First-principles data

According to r²SCAN+rVV10 with independent particles and HSE06's gap, monoclinic ThBr2Cl2 [C2/m] has a high-frequency dielectric constant ε∞ in the independent-particle approximation of 3.53, a V-number of 28.3, a polarization-dependent absorption edge shift of 0.19 eV and an absorption coefficient at 589 nm of 0.00 per μm.

At the r²SCAN level, polar LiOsO3 shows a TDDFT absorption depth at 30.4 nm of 14.0 nm, a TDDFT absorption depth at 58.4 nm of 6.4 nm, a 30.4 nm reflectivity calculated with time-dependent DFT of 1.51 % and a 58.4 nm reflectivity calculated with time-dependent DFT of 13.0 %.

According to r²SCAN+rVV10, LiIn2Te3I [Cm] has a min. optical phonon freq. of 25 cm^-1 and a maximum zone-center phonon frequency with LO-TO splitting of 338 cm^-1.

At the r²SCAN level, cubic NaRa [Pm-3m] shows a net magnetization of 0.00 μB per atom.